C1 N3 Nb4 in P-3m1, (11-20) biaxial strain, ε = -1.6% / DFT (PBE) / DOS near EF (about ±0.2 eV) 0.303 states/eV per atom / strain energy per atom 11.56 meV/atom / ⟨σ∥⟩ (tension positive) -10.83 GPa
HfMnCo in Imma / DFT-LDA (remark: not the ground state) / DOS near EF (about ±0.2 eV) 1.339 states/eV per atom / spin polarization near the Fermi level -7.88 % / largest local spin magnetic moment μ_spin 0.371 Bohr magnetons
WTaIrPt in Pmm2 / rSCAN / DOS near EF (about ±0.2 eV) 0.650 states/eV per atom / average band velocity magnitude at EF 4.342 10⁵ m/s
Sb1 Te1 in Fm-3m / revTPSS (remark: doubtful) / DOS near EF (about ±0.2 eV) 0.730 states/eV per atom / average band velocity magnitude at EF 12.45 10⁵ m/s
Mo, external pressure of 5 GPa / LDA (VWN) / DOS near EF (about ±0.2 eV) 0.633 states/eV per atom / average band velocity magnitude at EF 7.973 10⁵ m/s
Pb2Ge in Fm-3m / DFT (PBE) / DOS near EF (about ±0.2 eV) 0.290 states/eV per atom / average band velocity magnitude at EF 7.421 10⁵ m/s
Mo1 Re1 S2 Se2, 2D slab / DFT (r2SCAN) / DOS near EF (about ±0.2 eV) 0.451 states/eV per atom
N1 W1 in P6₃mc, (0001) plane strained biaxially by -3.6%, remaining dimensions unchanged / SCAN / DOS near EF (about ±0.2 eV) 0.557 states/eV per atom / average band velocity magnitude at EF 4.711 10⁵ m/s / strain energy per atom 70.62 meV/atom / ⟨σ∥⟩ (tension positive) -28.27 GPa
Co1 Ni3 Si4 in R3 / DFT (r2SCAN) / DOS near EF (about ±0.2 eV) 0.260 states/eV per atom
Co3 Cu1 Ni1 in R3m, [0001] axis strained uniaxially by +1.6% / DFT (PBE) / DOS near EF (about ±0.2 eV) 0.901 states/eV per atom / spin polarization near the Fermi level -64.70 % / largest local spin magnetic moment μ_spin 1.628 Bohr magnetons
cubic ScN, (001) biaxial strain, ε = -1% / DFT (PBEsol) / DOS near EF (about ±0.2 eV) 0.031 states/eV per atom / strain energy per atom 3.709 meV/atom / ⟨σ∥⟩ (tension positive) -5.172 GPa
Ag3 Li3 Sn2 in R3m, [1-100] axis strained uniaxially by +0.5% / DFT (r2SCAN) / DOS near EF (about ±0.2 eV) 0.245 states/eV per atom / strain energy per atom -0.255 meV/atom / uniaxial normal stress (compression negative) -0.285 GPa